DFT results

gaseous SiFClBrI, name: bromochlorofluoroiodosilane | binary-encounter-Bethe (BEB) theory on Hartree-Fock orbitals with an ωB97M-V threshold (remark: not checked against measurements) | electron-impact ionization rate coefficient (Maxwellian electrons, kT = 2 eV) 3.5e-16 m³/s | electron-impact ionization rate coefficient (Maxwellian electrons, kT = 3 eV) 3.1e-15 m³/s | electron-impact ionization rate coefficient (Maxwellian electrons, kT = 5 eV) 2.1e-14 m³/s | electron-impact ionization rate coefficient (Maxwellian electrons, kT = 10 eV) 1.1e-13 m³/s
gaseous P(OH), name: hydroxophosphorus | binary-encounter-Bethe (BEB) theory on Hartree-Fock orbitals with an ωB97M-V threshold (remark: not checked against measurements) | electron-impact ionization rate coefficient (Maxwellian electrons, kT = 2 eV) 2.8e-16 m³/s | electron-impact ionization rate coefficient (Maxwellian electrons, kT = 3 eV) 1.7e-15 m³/s | electron-impact ionization rate coefficient (Maxwellian electrons, kT = 5 eV) 9.1e-15 m³/s | electron-impact ionization rate coefficient (Maxwellian electrons, kT = 10 eV) 4.1e-14 m³/s